First-principles data

crystal, symmetry, functional, theoretical least direct gap [eV], theoretical band gap with spin-orbit coupling [eV]
AlInCdO4, "P4122, tetragonal", hybrid DFT (HSE06), 3.22, 3.21
Rb2HI, "R-3m, rhombohedral", hybrid DFT (HSE06), 4.53, 4.42